Calculated properties

Crystal	Space group	Method	V/N [Å³/atom]
SrMgSi	Pnma, #62	DFT-r2SCAN	25.4